Calculated properties

the aqueous reaction H2O + H16GeOSi9 (SMILES [OH][Ge]12[SiH2][SiH]3[SiH2][SiH]([SiH2][SiH]([SiH2]3)[SiH2]1)[SiH2]2) → H18GeO2Si9 (SMILES [OH][Ge]1([OH])[SiH2][SiH]2[SiH2][SiH]([SiH3])[SiH2][SiH]([SiH2]2)[SiH2]1), undissociated molecules at 1 mol/L in pure water, no explicit solvent by ωB97M-V/C-PCM//B3LYP-D4 (remark: checked against only a few measurements) => ΔG of reaction (25 °C) 13.1 kJ mol⁻¹
conversion of SiF2(NH2)(N(SiH3)2) and H2O2 into SiF2(NH2)(OOH) and SiH3(NHSiH3) in water, undissociated molecules at 1 mol/L in pure water, no explicit solvent by PBE0-D3(BJ)/SMD//B3LYP-D4 (remark: checked against only a few measurements) => ΔG of reaction (25 °C) -7.3 kJ mol⁻¹